Computed values

Crystal & System & Method & Remark & Transition-state energy relative to the separately adsorbed products [eV] & Apparent activation barrier, referenced to the gas-phase reactant [eV] \\
\hline
Si2H6* → 2 SiH3* on Cl-precovered Mo(321) (7.2 Cl/nm²) & in-plane cell area 1.11 nm² & RPBE//rev-vdW-DF2 & the layer rearranges into a higher form than its reference, and a lower one may exist; only an estimate, as no saddle converged & 3.00 & 0.98 \\